A pair made of a vacant Ti site and an interstitial H atom (Va_{Ti}–H_{i}) in tetragonal TiSrO3 [I4/mcm] (charge state -3) was studied in r²SCAN, where its 2-atom average of the Sr net atomic charge (Bader) at 3.1 Å from the defect center equals 1.62 e, its Bader charge of one Ti atom 3.4 Å from the defect center equals 2.28 e, its 4-atom average of the Sr net atomic charge (Bader) at 3.5 Å from the defect center equals 1.62 e, its Bader charge of one Ti atom 3.8 Å from the defect center equals 2.25 e, its 3-atom average of the Ti net atomic charge (Bader) at 3.9 Å from the defect center equals 2.24 e and its Bader charge of one Ti atom 4.4 Å from the defect center equals 2.24 e. Within HSE, V_O near the a-ZrO2/a-Al2O3 interface (0.1 Å into the amorphous Al2O3 from interface 1, total charge 0, reaction: the O vacancy + H2 → 2 H on its cations) (remark: one path at one site in one model; the start was held apart, and is no minimum; the H2 is bound to the site; a doubtful saddle; no saddle lies above both ends; not checked against measurements) is found to have a forward activation energy of 0.00 eV.